tetragonal FeScSi (100) (P4/nmm, no. 129) (thickness t = 9.7 Å) was studied in rMS-RPBEl, where its net magnetic moment μ equals 0.20 μ_B/atom.

Within hybrid DFT (HSE06), tetragonal Sn3AlCa4 (101) (I4/mcm, no. 140) (thickness t = 13.3 Å) is found to have a workfunction of 3.11 eV.